According to ωB97X-D3(BJ), the product complex of the gas-phase protolysis Ti(N(CH3)2)4 + CH3CH(CH3)OH → Ti(CH3CH(CH3)O)(N(CH3)2)3 + HN(CH3)2 (singlet) has an entropy minus the summed entropies of the isolated reactants, all at 1 bar and 298 K of -203.5 J/(mol K) and a Hirshfeld fragment charge (first reactant) of 0.08 e.

At the r2SCAN + transition-state theory with a kT/h prefactor level, an O vacancy close to the o-HfO2(100)/a-SiO2 heterointerface (5.0 Å into the amorphous SiO2 from interface 1, total charge 0, reaction: Si-Si + H2O → Si-OH + H-Si) (remark: one path at one site in one model; may include a change elsewhere in the stack; the products have a lower arrangement; not checked against measurements) shows a log10 of the reverse-reaction rate per second with zero-point vibrational energy correction, 125 °C of -19.2 and a log10 of the reverse-reaction rate per second with zero-point vibrational energy correction, 400 °C of -5.9.

At the DLPNO-CCSD(T)/CBS//B3LYP-D4 plus ωB97M-V/SMD solvation level, the reaction CH3C(O)OOH + SiF3(SbH2) → CH3COOH + SiF3(OSbH2) in aqueous solution (undissociated molecules at 1 mol/L in pure water, no explicit solvent) (remark: checked against only a few measurements) shows a Gibbs free energy of reaction at 25 °C of -446.0 kJ mol⁻¹.

At the DFT (r2SCAN) level, an In atom (bonded to 6 O at 2.09 to 2.34 Å) in a-InGaO (In:Ga = 2:1) (defect-free, quenched sample 5) (remark: such values missed their lab check, which had only other elements; a learned potential made the glass; the sign means little, as η is near 1) shows a C_Q (e²qQ/h) of ¹¹⁵In of 172 MHz and an EFG tensor asymmetry of 0.90.

According to r2SCAN molecular dynamics, one impact of a neutral 25 eV Cl atom on initially bare Si(100), with buckled dimers (p(2×2)), after adding 13.5 F per nm² (incident along the normal, aimed at a point 0.1 Å from the highest Si atom, on a line that passes 1.30 Å from F 0.8 Å above the top and 1.50 Å from F 0.6 Å above the top, slab at 0 K) (remark: one trajectory, not a mean) has a maximum depth d_max of Cl below the topmost host atom (negative above it) of -1.09 angstrom, a minimum projectile–F distance along the trajectory of 1.70 angstrom, a minimum projectile–Si distance along the trajectory of 1.50 angstrom, a highest single-atom silicon recoil energy in the target of 9.75 eV and a highest single-atom fluorine recoil energy in the target of 3.93 eV.

At the RPBE//rev-vdW-DF2 level, the reaction MoBr4* → MoBr3* + Br* on Si-terminated Mo3Si(110) precovered with 8.9 Si per nm² (1.35 nm² cell) (remark: the saddle has no imaginary mode on a rigid slab) shows a transition-state energy relative to the gas-phase reactant of -0.79 eV.

At the DFT (r2SCAN) level, an In atom (bonded to 5 O; to 6 O without the defect; 2.90 Å from the defect) at interstitial H (charge -1; as a hydroxyl; nearest metals Zn at 2.3 Å, Zn at 2.6 Å, In at 2.7 Å, In at 2.9 Å and In at 2.9 Å) in amorphous oxide with a metal composition of In:Ga:Zn = 5:1:6 (remark: not checked against measurements; a learned potential made the glass; it may ionize in a larger cell; metals trap two of the electrons, and in HSE06 such forms are almost never as stable as charge +1; includes a lasting rearrangement of the glass; without the cell's charged background, about 0.2 eV higher per unit of positive charge; with the core hole its sign may differ) shows an initial-state ΔBE(In 1s) vs. the In mean in the defect-free film of -0.20 eV and an initial-state In 1s core-level binding energy shift relative to the same atom in the defect-free structure of 0.33 eV.

According to HISS, interstitial H near the interface of HfO2 on GaN(0001) (1.3 Å into the amorphous HfO2 from interface 1, the Ga face, (0001), of GaN against HfO2, bonded to 1 O at charge +1, bonded to 2 Hf at charge -1) (remark: one site in one model; shallow levels aren't counted; includes a wider rearrangement of the stack) has a preferred charge state in the p-type limit (Fermi level at the GaN VBM) of 1 e and a q (EF at GaN CBM) of -1 e.